DFT results

Q: What does HSE06 ΔSCF on r2SCAN+rVV10 geometries give for an O atom (bonded to C and Al, and to Al of the surface) of intact adsorbed AlMe2(OiPr) on bare α-Al2O3(0001) (coverage 0.73 per nm²) (remark: not checked against measurements; at best metastable, as a reacted form is lower)?
A: The O 1s core-electron binding energy shift (ΔCEBE) from O bonded to both C and Al in an isolated (CH3)2AlOCH(CH3)2 molecule is 0.63 eV.

Q: What does r2SCAN ΔSCF on HSE06 geometries give for an O atom (bonded to 1 Ga at 1.86 Å, 1 Zn at 1.99 Å and 2 In at 2.32 to 2.37 Å; 3.1 Å from the defect's centre; 3.1 Å into the amorphous InGa3Zn2O8 from the interface) at C on O's site with added H (charge +3; 0.7 Å into the amorphous InGa3Zn2O8 from the interface) in a stack of a-HfO2 on a-InGa3Zn2O8 (remark: atoms' shifts narrowly missed their lab check; one small model of the interface; includes a wider rearrangement of the stack; atoms move off their sites; a lower structure may be missing)?
A: The O 1s binding energy shift relative to the average inside the defect-free amorphous InGa3Zn2O8 is 0.45 eV.